crystal, space group, theory, remark, energy relative to the composition-weighted average of TaNb3O8 and TaTi3O8 in their Pmmm forms [meV/atom]
Nb2TiTaO8, Pmmm, GGA-PBEsol, doubtful: the cell and its end members may not have kept one structure, 1.143